Computed values

According to rSCAN, Mg2C3 [C2/m] has a formation energy per atom of 0.04 eV atom⁻¹. In the lab, Mg2C3 (Pnnm) shows a formation enthalpy of 79.5 kJ/mol (298 K).

According to GGA-PBEsol, F<sub>6</sub>HfNa<sub>2</sub> [Immm, no. 71] has a formation energy per atom of -3.34 eV atom⁻¹.

According to r²SCAN, BaLi4Se3 [Cmcm] has a formation energy per atom of -1.66 eV atom⁻¹.

At the SevenNet-0 (machine-learned potential) level, RuSc<sub>4</sub> [R-3m, no. 166] shows a formation energy per atom of -0.30 eV atom⁻¹.